First-principles data

Compound & Space group & Functional & Remark & Excess enthalpy over a mechanical mixture of C2/m GaI$_{2}$ and C2/m GaBr$_{2}$ [meV atom⁻¹] \\
\hline
ordered GaI$_{1.5}$Br$_{0.5}$ & C2 & PBE0 & doubtful: it includes the strain energy of another functional's geometry & 5.770 \\